ZrNbCSn (P-3m1) by PBEsol -> ΔHf -0.71 eV per atom
Ca3PtO4 (No. 139) by SOGGA11 -> lowest optical-branch frequency at the BZ center (negative for an imaginary mode) -168.2 1/cm, average high-frequency dielectric constant 5.091, mean long-wavelength refractive index 2.256, birefringence Δn (ne − no) -0.160
MgYGaO4 (No. 74) by r2SCAN -> volumetric mass density 4.867 g/cm^3, average nearest-neighbour interatomic distance 1.973 Å, a-axis lattice constant 6.132 Å, length of lattice vector b 6.348 Å, length of lattice vector c 8.657 Å, mean Y-site bond distance (CN = 6) 2.226 Å
HfPtPd2 (No. 123) by SevenNet-0 (machine-learned potential) -> Hill-averaged shear modulus GH 57.06 GPa, Young's modulus E in the Hill approximation 156.4 GPa, elastic modulus C11 279.7 GPa, elastic modulus C12 189.5 GPa, elastic modulus C13 158.9 GPa, elastic modulus C33 253.1 GPa
YNi4Sn (Cmmm) by r2SCAN -> atomic volume 15.0 Å^3/atom
Cd3Hg3S2Se4 (No. 1) by PBEsol -> atomic volume 27.3 Å^3/atom
Ag4SnSb (No. 12) by HSE06 -> atomic volume 20.8 Å^3/atom
Ba2SrS3 (No. 71) by r2SCAN (remark: doubtful) -> average electron effective mass 0.44 m_e
SnSi3 (No. 156) by SevenNet-l3i5 (machine-learned potential) -> atomic volume 23.9 Å^3/atom
MgPt6Zn (No. 225) by LDA -> ΔHf -0.46 eV per atom
zinc-blende BeTe, ε_[001] = -0.75%, uniaxial by HSE06 -> calculated energy gap 2.62 eV [experimental value: unstrained BeTe (F-43m): band gap = 2.8 eV (indirect)]
Ba2BeAs2 (No. 36) by WC (remark: doubtful: it includes the strain energy of another functional's geometry) -> ΔHf -0.84 eV per atom
CuHg2GaTe2S2 (No. 5) by HSEsol -> directional harmonic mean hole mass ⟨1/mh*⟩⁻¹ 0.219 m_e, enthalpy of mixing ΔH_mix from the I-42m end members CuHg2GaTe4 and CuHg2GaS4 23.54 meV/atom
Zn4SSeTe2 (No. 111) by Stillinger-Weber (force field) -> lowest optical-branch frequency at the BZ center (negative for an imaginary mode) 93.25 1/cm
LaInSe2 (No. 160) by HSE06 -> calculated minimum direct band gap 2.311 eV
SrPdO3 (No. 12) by r2SCAN -> a-axis lattice constant 9.674 Å, length of lattice vector b 5.434 Å, length of lattice vector c 5.335 Å, volumetric mass density 5.920 g/cm^3, average nearest-neighbour interatomic distance 2.108 Å, lattice angle β of the conventional cell 104.4 °
Sc2InN3 (Immm), +3% uniaxial strain along [100] by MS0 -> calculated energy gap 1.61 eV
NaCaLaBr6 (No. 143), cell parameters taken from NaSrLaBr6 by evGW@r²SCAN -> calculated energy gap 7.01 eV
Al2AsSb (No. 156) by GW (G0W0@PBE) -> calculated energy gap 1.09 eV
Ta2Ru2CN3 (No. 25) by PBEsol -> lowest optical-branch frequency at the BZ center (negative for an imaginary mode) 60.95 1/cm
CoNiCuAl3 (No. 156) by SevenNet-0 (machine-learned potential) -> elastic modulus C44 20.89 GPa, Voigt-Reuss-Hill Poisson ratio ν_VRH 0.413, polycrystalline longitudinal sound velocity 5.656 km s⁻¹, vt (polycrystal) 2.176 km s⁻¹, elastic Debye temperature θD 318.9 K
L12 Fe3Pt (No. 221), +2.4% (110) biaxial strain, out-of-plane dimension fixed by MEAM (force field) -> lowest optical-branch frequency at the BZ center (negative for an imaginary mode) 129.8 1/cm
Mg3V2O8 (No. 64), ε_[001] = +3.6%, uniaxial by HSE06 -> calculated minimum direct band gap 4.965 eV [experimental value: unstrained Mg3V2O8 (Cmce): optical gap = 3.85 eV (fundamental absorption boundary, optical absorption)]
Ra2MgCaSe4 (No. 10) by PET-MAD-S 1.6+D3(BJ) (machine-learned potential) -> B0 46 GPa
chalcopyrite ZnGeSb2 (I-42d), +3% biaxial strain in the (001) plane, other dimensions held by PBEsol -> strain energy per atom 17.25 meV/atom, mean in-plane stress (negative in compression) 3.061 GPa
ScPtGa (P-6m2) by HSEsol+SOC -> lowest optical-branch frequency at the BZ center (negative for an imaginary mode) 108.9 1/cm
NiCu2 (No. 139), uniaxial strain ∥ [110]: -2.4%, transverse dimensions constant by PBEsol -> lowest optical-branch frequency at the BZ center (negative for an imaginary mode) 164.3 1/cm
MgTiZnGa (Pmmm) by PET-OMat-S (machine-learned potential) (remark: without LO-TO splitting) -> top zone-centre optical mode 307 1/cm
MgTiN2 (I41/amd) by LDA -> atomic volume 9.3 Å^3/atom
Ta3ZrVN5 (No. 156), cell parameters taken from Ta3NbVN5 by HSE06 -> calculated energy gap 0.00 eV
FrRbSe2S2 (No. 12) by PBEsol (remark: doubtful: the cell and its end members may not have kept one structure) -> enthalpy of mixing ΔH_mix from the C2/m end members FrRbSe4 and FrRbS4 19.35 meV/atom
TiW2O8 (P-3m1), on the lattice of HfW2O8 by PET-OMat-S+D3(BJ) (machine-learned potential) -> lowest optical-branch frequency at the BZ center (negative for an imaginary mode) 58.65 1/cm